4H-SiC, interstitial iron (Fe_i), 4H polytype, charge 0, spin 1, about C3v symmetry, nucleus: C with 4 Si at 1.81 to 1.96 Å and 1 Fe at 2.05 Å, 2.05 Å from the atom with the most spin, mean of 3 alike | r²SCAN on HSE06 geometries (remark: in a test radical the isotropic part was over 25% off the all-electron value) | isotropic HFCC for ¹³C: -0.25 MHz | ¹³C anisotropic hyperfine parameter b (A∥ = a + 2b): 1.81 MHz